DFT results

Q: What does PBE give for SbOF (P-421m)?
A: The formation energy is -1.7 eV/atom.

Q: What does PBE give for Pt2YSi (No. 63)?
A: The formation energy is -1.1 eV/atom.

Q: What does r2SCAN0 give for Cs3Li2F5 (Amm2)?
A: The formation energy is -2.9 eV/atom.

Q: What does r2SCAN give for Co3FeThB (No. 191)?
A: The formation energy is -0.2 eV/atom.

Task: estimate the PBE result for SnVRh2 (No. 139).
Answer: formation energy -0.4 eV/atom

Task: estimate the r2SCAN result for LuMnFeO4 (P21/m).
Answer: formation energy -2.5 eV/atom

Q: What does r2SCAN give for TbSbS3 (Cmc21)?
A: The formation energy is -1.3 eV/atom.

Q: What does PBEsol give for Zn11Co6Sc2 (No. 8)?
A: The formation energy is -0.2 eV/atom.